DFT results

Crystal  System  Functional  Remark  Excess normal force per unit width per face along the 5.06 Å cell edge (positive in tension) [N/m]  Surface excess stress per side of the slab, at right angles to the 5.06 Å cell axis (negative if compressive) [N/m]  Magnitude of the excess shear stress per face along the 5.06 Å cell edge [N/m]
a free-standing (101) film of 8 cation layers cut from polar orthorhombic (Pca21) ZrO2  polar axis c, with 1 × (O added as a peroxide) on each face per 37 Å² cell  r²SCAN+rVV10  not checked against measurements; includes the effect of the field from its faces' net charge; it may have no barrier to the lower form; only metastable  -1.15  4.09  0.02